r2SCAN gives Mn dissolved interstitially in low-k organosilicate glass (SiCOH) with two CH3 groups for every three Si (charge state q = 0, lowest-energy site per supercell, averaged over supercells) (remark: the glass is a bond-switching model) a Bader charge of Mn of 1.20 e and a net spin moment of 5 μB. r2SCAN predicts that Mn diffusing by the vacancy mechanism in orthorhombic Si1 Ti1 (space group Pnma, No. 62) (on the Ti site, paired with a V_Ti, axes b < c < a) has a Bader charge of Mn (at the transition state) of 0.54 e, a magnetic moment of Mn (at the transition state) of 3.16 μB, a relaxation volume (at the transition state) of 2.1 Å³, a shortest Mn-Si distance (at the transition state) of 2.52 Å and a shortest Mn-Ti distance (at the transition state) of 3.17 Å. r2SCAN gives Mn diffusing by the vacancy mechanism in trigonal C1 W2 (space group P-31m, No. 162) (substituting for W, as a complex with a vacant W site) a Bader charge of Mn (in the lowest state) of 0.84 e, a magnetic moment of Mn (in the lowest state) of 3.12 μB, a relaxation volume (in the lowest state) of -5.9 Å³ and a shortest Mn-C distance (in the lowest state) of 2.02 Å.